Ba2P in I4/mmm, on the lattice of Ba2As | GGA-PBEsol | calculated Eg 0.00 eV
YBaTe2F in P4/mmm, tetragonal, constrained to the BaYSe2F lattice | HSE06 | calculated Eg 1.07 eV
ZnCu3 in Pmm2, orthorhombic | GGA-PBEsol | calculated Eg 0.00 eV
L10 PdMn, +3% strain along the [001] axis, no transverse cell relaxation | GGA-PBEsol | calculated Eg 0.00 eV
Se2S in C2, monoclinic, -1.2% biaxial strain parallel to (010) | LMBJ | calculated Eg 1.93 eV
AlB3N4 in Pm, monoclinic, uniaxially strained by -0.5% along [001] | DD-PBE0 | calculated Eg 4.45 eV
Ti3Te in Pm-3n, cubic | LDA | calculated Eg 0.00 eV
AuK4ICl2 in P2/m, monoclinic | HSE06 | calculated Eg 3.64 eV
In3GaSbAs3 in Amm2 | HSE06 | calculated Eg 0.38 eV
Sn2ZrSe6 in C2/m, monoclinic | HSE06+D3(BJ) | calculated Eg 0.74 eV
Cu2ZnSiS4 in Pmn21, orthorhombic | B3LYP | calculated Eg 3.02 eV; vs measured: optical gap = 3.25 eV (orthorhombic wurtz-stannite, optical band edge)
TaNb2Ru in F-43m, on the lattice of TaV2Ru | optB88-vdW | calculated Eg 0.00 eV